First-principles data

Rh<sub>4</sub>NiIn<sub>5</sub> in P4/mmm, #123, substitutional aluminum on the indium site (site 1 of 3), on 1 of 20 sublattice sites by r²SCAN -> substitutional energy -0.89 eV
TaW2MoP4 in P3m1, Bi substituting for W (site 1 of 2), 1 in 8 by HSE -> substitutional energy 5.44 eV